Task: estimate the r2SCAN+rVV10 result for the reaction HfI4 → HfI3* + I* at a full inhibitor layer of butylphosphonic acid (bound by BuPO3H2 → PC4H10O3* + ½ H2; 5.4 per nm²), less one molecule per cell, on bare W(110) (1.48 nm² cell) (remark: the inhibitors move aside, over an unknown barrier; the reference layer relaxed to a lower form).
Answer: length of the reacting Hf–I bond in the transition-state structure 3.66 angstrom and length of the reacting I–W bond in the transition-state structure 2.79 angstrom

Q: What does HSE06 give for a Si dangling bond (backed by three Si, a model of the Pb1 centre) with added O near the interface of SiO2/Si(001) (0.7 angstroms inside the silicon from interface 2) (remark: one site in one model; the site was built around H, so may be tight; a lower structure may be missing; the passivant also bonds to other atoms; the defect moves or rebonds away from this site; a nearby site is lower; not checked against measurements)?
A: The Eb(O) at constant q = 0 (vs. free O atom, Eb > 0 means bound) is 5.63 eV, the BE relative to gas-phase atomic O (EF = (EC + EV)/2 of Si, positive = favorable binding) is 5.63 eV and the binding energy relative to an isolated O atom with the Fermi level at the Si conduction band minimum (positive = bound) is 5.45 eV.

Task: estimate the rev-vdW-DF2 result for Al(C2H5)3* → Al(C2H5)2* + C2H5* on Al/Rh-terminated RhAl(110) (remark: this method missed its lab check).
Answer: forward barrier Ea,fwd, referenced to the adsorbed reactant 0.24 eV and transition-state level on the energy profile, with the gas-phase reactant as zero -1.50 eV

Task: estimate the PBEsol on HSE06 geometries result for B on Si's site next to P on Si's site in alpha-quartz SiO2 [P3221] (charge -1, spin 1/2, about C1 symmetry, nucleus: O with 1 P at 1.61 Å and 1 Si at 1.62 Å, 1.61 Å from the atom with the most spin, the higher in isotropic coupling's size of 2 such) (remark: this charge is never the stable one).
Answer: ¹⁷O hyperfine coupling (Axx + Ayy + Azz)/3 -30.2 MHz, oxygen-17 anisotropic hyperfine constant b, defined by A∥ = a + 2b -4.78 MHz, CQ(¹⁷O) -7.23 MHz and ∫(ρ↑ − ρ↓) dV over the atom's Voronoi cell 0.032 electrons